DFT results

crystal; case; theory; remark; result
α-cristobalite SiO2(101) with 4.9 single silanols per nm²; "band of the bend of OH bonded to two Hf (mixed with the motion of the slab's own bonds; the higher in wavenumber of 2 such; one mode per cell) at the reacting site after the step Hf-O-H* + Hf(NMe2)4 → Hf-O-Hf(NMe2)3* + HNMe2 (earlier: HfCl4 binds at O-H and loses Cl as HCl, then H2O replaces the grafted group's Cl with OH, releasing HCl (three times)), 1.6 nm² cell"; r2SCAN+rVV10; "not checked against measurements; the product may have lower forms; less sure, as it couples to atoms that were held"; out-of-plane IR intensity per cell 0.9 km/mol
clean Ru(0001) surface; "band of the C-C stretch of CH3 bonded to C (mixed with the symmetric N-C stretch of CH bonded to two C and N; Ru-N stretch of N bonded to two C and Ru; the 4th highest in wavenumber of 4 such; one mode per cell) at the reacting site after the step SiH3(NiPr2) → SiH3* + NiPr2*, 1.0 nm² cell"; r2SCAN+rVV10; "not checked against measurements; the product may have lower forms"; out-of-plane IR intensity per cell 5.5 km/mol
otherwise H-saturated Si(110) surface; "band of the symmetric As-H stretch of AsH2 bonded to Ge (mixed with the Si-H stretch of SiH bonded to three Si; one mode per cell) at the reacting site after the step AsH3(g) → AsH2* + H* (at two bonded surface atoms (bare Ge and bare Ge)), 1.3 nm² cell"; r2SCAN+rVV10; "not checked against measurements; the product may have lower forms"; out-of-plane IR intensity per cell 6.8 km/mol
clean Ir(111) surface; "band of the C-H stretch of CH3 bonded to O (the 3rd highest in wavenumber of 3 such; one mode per cell) at the reacting site before the step OMe* + H* → MeOH (earlier: MeOH dissociates at a bond to H), 1.0 nm² cell"; rev-vdW-DF2; not checked against measurements; out-of-plane IR intensity per cell 0.6 km/mol
hydroxylated (001) surface of monoclinic HfO2 with 7.6 bridging OH groups per nm²; band of the O-H stretch of hydrogen-bonded OH bonded to two Hf (one mode per cell) at the reacting site before the step O-H* + O-MoO2Cl* → (O)2MoO2* + HCl (earlier: MoO2Cl2 binds at O-H and loses Cl as HCl), 1.1 nm² cell; PBEsol; not checked against measurements; out-of-plane IR intensity per cell 2.4 km/mol
hydroxylated (001) surface of monoclinic ZrO2 with 7.5 bridging OH groups per nm²; "band of the bend of OH bonded to two Zr (the 2nd highest in wavenumber of 3 such; 4 modes per cell) at the reacting site before the step O-H* + HfCl4 → O-HfCl3* + HCl, 1.1 nm² cell"; r2SCAN+rVV10; not checked against measurements; out-of-plane IR intensity per cell 49 km/mol
β-Si3N4(0001) functionalized with NH2 at 6.0/nm² and NH at 6.0/nm²; "band of the N-N stretch of NH2 bonded to N (one mode per cell) at the reacting site after the step N-MoF5* + N2H4 → N-MoF4(NHNH2)* + HF (earlier: MoF6 binds at N-H and loses F as HF; one surface proton had also moved), 1.5 nm² cell"; PBEsol; "not checked against measurements; the product may have lower forms; rough, from few k-points"; IR intensity per cell summed over both in-plane directions 13 km/mol
OH-terminated amorphous InGaZnO4 (6.9 OH nm⁻²); "band of the Si-N stretch of N bonded to two C and Si (mixed with the symmetric N-C stretch of CH3 bonded to N; one mode per cell) at the reacting site before the step O-H* + O-SiMe2(NMe2)* → (O)2SiMe2* + HNMe2 (earlier: SiMe2(NMe2)2 binds at O-H and loses NMe2 as HNMe2), 1.2 nm² cell"; PBEsol; "not checked against measurements; one small patch, and a learned potential made the glass"; out-of-plane IR intensity per cell 10 km/mol
hydroxylated α-Al2O3(0001) surface with 5.1 terminal and 5.1 bridging OH groups per nm²; "band of the antisymmetric Al-O stretch of OH bonded to three Al (mixed with the bend of OH bonded to Al; motion of the slab's own bonds; 9 modes per cell), 1.4 nm² cell"; PBEsol; "not checked against measurements; rough, from few k-points"; IR intensity per cell summed over both in-plane directions 2100 km/mol